First-principles data

1. orthorhombic Sb2Se3 (Pnma), Br on Se's site, on the 4c site with 3 Sb neighbours at a mean 2.76 Å: hybrid DFT (HSE06) distance between Br and its nearest neighbor Sb in the +1 charge state 2.89 Å, off-center distance of the Br dopant, charge state +1 0.11 Å, distance between Br and its nearest neighbor Sb in the -1 charge state 2.85 Å, off-center distance of the Br dopant, charge state -1 0.14 Å